Calculated properties

At the PBEsol level, the (100) surface of Re3Ru [Imm2] (4.1 Å film) shows a theoretical band gap of 0.0 eV.
According to PBEsol, the (010) surface of CaCuIn2 [Cmcm] (5.3 Å film) has a surface energy of 0.8 J/m2.
At the LDA level, an aluminum-for-tin substitution in orthorhombic ordered Sn₀.₂₅Ge₀.₃₇₅Si₀.₃₇₅ [No. 38] (site fraction 1/8) (remark: doubtful: it includes the strain energy of another functional's geometry) shows a substitution energy of 0.2 eV.
According to HSE06, hexagonal CrRu₃ [No. 194] has a density of states within about 0.2 eV of the Fermi level of 0.754 states/eV per atom.
According to MACE-MPA-0 (machine-learned potential), an oxygen-for-boron substitution in tetragonal CaPt₃B [No. 99] (site fraction 1/8) (remark: doubtful) has a substitution energy of 0.4 eV.
According to vdW-DF3-opt1, the (100) surface of MgLaRhSi2 [I-4m2] (10.3 Å film) (remark: doubtful: it includes the strain energy of another functional's geometry) has a surface energy of 1.6 J/m2.
At the HSE06 level, a neutral vacant calcium site in tetragonal Ca₂Pt₃CuAl₄ [No. 115] (30 atoms per supercell) shows a density of states within about 0.4 eV of the Fermi level of 0.375 states/eV per atom.
According to PBEsol, a neutral Ru interstitial in SrCaRu2Ge2 [P4mm] (24-atom cell, from the pure elements) has a defect formation energy of 2.7 eV.